Q: What does r2SCAN meta-GGA give for Mg2InSbO6 in R3 (+1% uniaxial strain along [0001])?
A: The median of the optical transition energies is 9.787 eV, the strain energy per atom is 0.683 meV per atom and the longitudinal stress in uniaxial tension (+) or compression (−) is 2.234 GPa.

Task: estimate the SevenNet-l3i5+D3(BJ) (machine-learned potential) result for NaScPb2O6 in R3 (remark: without LO-TO splitting).
Answer: highest Γ-point phonon frequency 579 1/cm

Task: estimate the r2SCAN meta-GGA result for Rb2NbBr6 in C2/m.
Answer: formation enthalpy -1.6 eV atom⁻¹

Q: What does DFT-LDA give for Rb2PbSb2 in Ibam?
A: The volume per atom is 41 Å3/atom.

Q: What does r2SCAN meta-GGA give for Mg6RhPt5 in Cmmm?
A: The calculated energy gap is 0.0 eV.

Task: estimate the GGA-PBEsol result for chalcopyrite copper aluminium diselenide ((100)-plane biaxial strain: +3%).
Answer: orientationally averaged effective hole mass (harmonic average) 0.304 m_0, strain energy per atom 9.477 meV per atom and average in-plane stress (tensile positive) 2.345 GPa

Task: estimate the r2SCAN meta-GGA result for Mo2AlN in P6_3/mmc.
Answer: unit-cell edge length a 2.833 Å, c-axis length 14.67 Å, ρ 7.585 g/cm3, average nearest-neighbour interatomic distance 2.318 Å, shortest N–neighbor distance in the first coordination shell 2.162 Å and longest N–X distance (X = first-shell neighbor) 2.162 Å

Q: What does DFT-LDA give for HgAlSbS in R3m (remark: doubtful: it includes the strain energy of another functional's geometry)?
A: The formation enthalpy is -0.3 eV atom⁻¹.